Calculations on orthorhombic BaGe2 (Pnma) (temperature: 900, doping: 20) with r2SCAN yield an electron m*_cond at n = 10²⁰ cm⁻³ and 900 K of 1.06 m_0, a Fermi surface complexity factor at 900 K for an electron concentration of 10²⁰ cm⁻³ of 2.6, a doping-optimized n-type power factor at 900 K for a 10 fs scattering time of 52.7 μW/(cm K²), a (S²σ)_max for electron doping along the highest-PF axis (CRTA, τ = 10 fs, T = 900 K) of 79.3 μW/(cm K²), an n-type power factor anisotropy at 900 K (best-axis peak over worst-axis value at the same doping) of 3.0 and a transport effective mass of holes for p = 10²⁰ cm⁻³ at 900 K of 1.39 m_0.